Computed values

Crystal  Space group  System  Method  Remark  Result
Mg3As2  Ia-3  interstitial Li  HSE06  -  ε(+1/0) − E_v 2.02 eV; E_c − ε(+1/0) 0.03 eV
CdInPSe  R3m  magnesium-for-indium substitution  r2SCAN+rVV10 with HSE06 band edges  -  ε(0/−1) − E_v 0.05 eV; E_c − ε(0/−1) 1.31 eV
Sc3GaTe6  Cmc21  missing tellurium atom, Wyckoff 8b, (x, y, z) = (0.16, 0.04, 0.3)  HSE06  further charges may be stable  ε(+2/+1) − E_v 0.94 eV; E_c − ε(+2/+1) 0.11 eV; ε(+1/0) − E_v 1.03 eV; E_c − ε(+1/0) 0.03 eV
Zn3WN4  Pmn21  N vacancy, site 2a at 0 0.14 0.62  DD-RSH-CAM  further charges may be stable  ε(−1/−2) − E_v 3.67 eV; E_c − ε(−1/−2) 0.54 eV
InGa3N4  P-43m  interstitial Ga  HSE06  further charges may be stable  ε(+3/+2) − E_v 1.99 eV; E_c − ε(+3/+2) 0.15 eV; ε(+2/+1) − E_v 2.08 eV; E_c − ε(+2/+1) 0.07 eV; ε(+1/0) − E_v 2.13 eV; E_c − ε(+1/0) 0.02 eV
Ga7Se10  R32  bromine-for-selenium substitution, 9d site (0.59, 0, 0)  r2SCAN+rVV10 with HSE06 band edges  further charges may be stable  ε(+1/−1) − E_v 1.83 eV; E_c − ε(+1/−1) 0.72 eV
BaGa2Se4  Cccm  gallium-on-selenium antisite, Wyckoff site 8k, x = 0.25, y = 0.25, z = 0.16  HSE06  further charges may be stable  ε(+3/+1) − E_v 0.67 eV; E_c − ε(+3/+1) 2.14 eV; ε(+1/0) − E_v 2.03 eV; E_c − ε(+1/0) 0.78 eV; ε(0/−1) − E_v 2.13 eV; E_c − ε(0/−1) 0.68 eV
baddeleyite (zirconium oxide)  -  chlorine-for-oxygen substitution  r2SCAN  -  ε(+1/0) − E_v 4.05 eV; ε(0/−1) − E_v 4.22 eV
spinel zinc gallium oxide  -  gallium-on-zinc antisite  r2SCAN with HSE06 band edges  -  ε(+1/0) − E_v 4.37 eV; E_c − ε(+1/0) 0.03 eV
La3YO6  Ia-3  interstitial H  r2SCAN with HSE06 band edges  further charges may be stable  ε(+1/−1) − E_v 2.95 eV; E_c − ε(+1/−1) 1.57 eV
Sr2Ti3O8  C2/m  chromium-for-titanium substitution, 4h site at (0, 0.27, 0.5)  HSE06  -  ε(+2/+1) − E_v 0.97 eV; E_c − ε(+2/+1) 3.52 eV; ε(+1/0) − E_v 1.67 eV; E_c − ε(+1/0) 2.82 eV; ε(0/−1) − E_v 1.96 eV; E_c − ε(0/−1) 2.53 eV
YMgInS4  Imma  Li on Mg's site  r2SCAN with HSE06 band edges  -  ε(+3/0) − E_v 0.46 eV; E_c − ε(+3/0) 1.26 eV; ε(0/−1) − E_v 0.61 eV; E_c − ε(0/−1) 1.11 eV
CuAu-ordered Ga2AsP  P-4m2  As on Ga's site  r2SCAN with HSE06 band edges  further charges may be stable  ε(+2/+1) − E_v 0.40 eV; E_c − ε(+2/+1) 1.50 eV; ε(+1/0) − E_v 0.82 eV; E_c − ε(+1/0) 1.07 eV
barium magnesium niobium oxide  P-3m1  lanthanum-for-barium substitution, crystallographic site 1a located at 0, 0, 0  DD-RSH-CAM  further charges may be stable  ε(+1/0) − E_v 4.84 eV; E_c − ε(+1/0) 0.54 eV
lithium ditungstate  P-1  lithium interstitial  DD-RSH-CAM  -  ε(+1/0) − E_v 4.88 eV; E_c − ε(+1/0) 2.00 eV
β-gallia  C2/m  vacancy-hydrogen pair (v_Ga–H_i)  r2SCAN  v_Ga–H_i can rearrange into a lower defect  ε(−1/−2) − E_v 1.33 eV
chalcopyrite ZnSiP2  I-42d  interstitial Si  r2SCAN with HSE06 band edges  -  ε(+2/0) − E_v 1.08 eV; E_c − ε(+2/0) 0.91 eV; ε(0/−1) − E_v 1.79 eV; E_c − ε(0/−1) 0.20 eV
ordered ZnSe0.5S0.5  R3m  nitrogen-for-sulfur substitution  HSE06  -  ε(0/−1) − E_v 0.10 eV; E_c − ε(0/−1) 2.51 eV
silver sesquioxide  Fdd2  interstitial copper atom  HSE06  -  ε(+2/+1) − E_v 0.76 eV; E_c − ε(+2/+1) 0.99 eV
SrAl2GeO6  C2/c  missing oxygen atom, Wyck. 8f, x/a = 0.14, y/b = 0.21, z/c = 0.7  HSE06  further charges may be stable  ε(+2/0) − E_v 3.01 eV; E_c − ε(+2/0) 2.60 eV
pretulite (scandium(III) phosphate)  -  carbon-for-oxygen substitution  r2SCAN with HSE06 band edges  further charges may be stable  ε(0/−1) − E_v 3.66 eV; E_c − ε(0/−1) 3.03 eV; ε(−1/−2) − E_v 4.70 eV; E_c − ε(−1/−2) 1.99 eV
CaAlTaO5  C2/c  Ta vacancy  DD-RSH-CAM  -  ε(−3/−5) − E_v 4.58 eV; E_c − ε(−3/−5) 2.69 eV
Y2Mo4O15  P21/c  zirconium-for-yttrium substitution  HSE06  further charges may be stable  ε(+1/0) − E_v 4.16 eV; E_c − ε(+1/0) 0.64 eV
YSi3N5  P212121  silicon interstitial  HSE06  -  ε(0/−2) − E_v 4.14 eV; E_c − ε(0/−2) 1.00 eV